{"formula": "underdense amorphous InGaZnO₄ of density 5.53 g/cm³", "case": "In atom (neighbours O at 2.04, 2.04, 2.07, 2.25 and 2.33 Å; nearest metal In at 3.08 Å; 3.67 Å from the defect) at an O vacancy (charge +1; the missing O was bonded to 2 In and 1 Ga; nearest metals Ga at 1.3 Å, In at 1.9 Å, In at 2.7 Å, Ga at 3.3 Å and Zn at 3.6 Å)", "xc": "HSE06 on r2SCAN geometries", "remark": "not checked against measurements; a learned potential made the glass; this method's Ga and In couplings were 30 to 70% too small in two measured radicals; the isotropic part lacks core polarization; this form is never the stable one in HSE06", "isotropic ¹¹⁵In hyperfine coupling [MHz]": 129, "principal ¹¹⁵In hyperfine value (smallest in size) [MHz]": 125, "principal ¹¹⁵In hyperfine value (middle in size) [MHz]": 125, "principal ¹¹⁵In hyperfine value (largest in size) [MHz]": 136}